An In atom (with a share of the trapped electrons; neighbours O at 2.12, 2.16 and 2.28 Å; nearest metal Zn at 2.60 Å; 1.79 Å from the defect) at an O vacancy (charge 0; the missing O was bonded to 1 In and 2 Zn; nearest metals Zn at 1.6 Å, In at 1.8 Å, Zn at 2.1 Å, Zn at 3.8 Å and In at 4.0 Å) in amorphous InGaZnO4 of low density (5.24 g/cm³) was studied in r²SCAN (remark: not checked against measurements; a learned potential made the glass; with the core hole its sign may differ), where its initial-state In 1s core-level shift (CLS) from the mean In binding energy in the defect-free film equals 0.47 eV and its initial-state In 1s core-level binding energy shift relative to the same atom in the defect-free structure equals 0.39 eV.